Computed values

TaBiTe4 (Pmn21)
functional: SevenNet-0 (machine-learned potential)
remark: doubtful: it relaxed to a cell whose proportions differ from the given one's by over 8%
formation energy: -0.27 eV/atom